Relaxed structures from a DFT study of a 5-layer stack of MoSe2 in AbA BcB CaC BcB AbA stacking; sites lettered from the bottom, anions in capitals

They can include metastable forms, forms that only their symmetry keeps from distorting, and reference structures, such as a clean host or a free molecule. Many lattices were held, and may come from another functional.

A free-standing sheet (5 Mo and 10 Se atoms), relaxed in r2SCAN+rVV10:
15
Lattice="2.8598 -1.6511 0 2.8598 1.6511 0 0 0 44" pbc="T T F"
Se 0 0 7.203
Mo 1.907 0 8.863
Se 0 0 10.525
Se 1.907 0 13.774
Mo 3.813 0 15.434
Se 1.907 0 17.096
Se 3.813 0 20.339
Mo 0 0 22
Se 3.813 0 23.661
Se 1.907 0 26.904
Mo 3.813 0 28.566
Se 1.907 0 30.226
Se 0 0 33.475
Mo 1.907 0 35.137
Se 0 0 36.797

A free-standing sheet (5 Mo and 10 Se atoms), relaxed in rev-vdW-DF2:
15
Lattice="2.8525 -1.6469 0 2.8525 1.6469 0 0 0 44" pbc="T T F"
Se 0 0 7.295
Mo 1.902 0 8.972
Se 0 0 10.653
Se 1.902 0 13.807
Mo 3.803 0 15.485
Se 1.902 0 17.167
Se 3.803 0 20.32
Mo 0 0 22
Se 3.803 0 23.68
Se 1.902 0 26.833
Mo 3.803 0 28.515
Se 1.902 0 30.193
Se 0 0 33.347
Mo 1.902 0 35.028
Se 0 0 36.705

A free-standing sheet (5 Mo and 10 Se atoms), relaxed in optB86b-vdW:
15
Lattice="2.8502 -1.6456 0 2.8502 1.6456 0 0 0 44" pbc="T T F"
Se 0 0 7.265
Mo 1.9 0 8.943
Se 0 0 10.625
Se 1.9 0 13.791
Mo 3.8 0 15.471
Se 1.9 0 17.153
Se 3.8 0 20.32
Mo 0 0 22
Se 3.8 0 23.68
Se 1.9 0 26.847
Mo 3.8 0 28.529
Se 1.9 0 30.209
Se 0 0 33.375
Mo 1.9 0 35.057
Se 0 0 36.735

A free-standing sheet (5 Mo and 10 Se atoms), relaxed in LDA:
15
Lattice="2.8095 -1.6221 0 2.8095 1.6221 0 0 0 44" pbc="T T F"
Se 0 0 7.597
Mo 1.873 0 9.258
Se 0 0 10.923
Se 1.873 0 13.962
Mo 3.746 0 15.624
Se 1.873 0 17.29
Se 3.746 0 20.336
Mo 0 0 22
Se 3.746 0 23.664
Se 1.873 0 26.71
Mo 3.746 0 28.376
Se 1.873 0 30.038
Se 0 0 33.077
Mo 1.873 0 34.742
Se 0 0 36.403
